Calculated properties

Within hybrid DFT (HSE06), a (100) slab of ordered Mg0.6Hg0.4Se (I-4m2) (6.4 Å film) is found to have a VBM depth below vacuum of 5.74 eV.

Within TASK, a slab model of the (11-20) surface of Al2 As2 In1 N1 (about 8 Å thick (on the ordered crystal's own axes)) is found to have a VBM depth below vacuum of 5.58 eV.